Simulation summary

Within DFT-HSE06, B5PS4 (P3m1) is found to have a formation energy of -0.44 eV/atom.

Cs2OsCl6 (Fm-3m) was studied in r2SCAN+rVV10, where its largest atomic moment equals 1.21 μB, its magnetisation equals 0.09 T and its lead of parallel spins over the best other order equals 1 meV per magnetic atom.